Computed values

Compound & Theory & Remark & 0 K dissociation energy [eV] \\
\hline
gas-phase dissociation MoO(OMe)⁻ → Mo(OMe)⁻ + O & ωB97M-V//ωB97X-D3(BJ) & not checked against measurements & 6.91 \\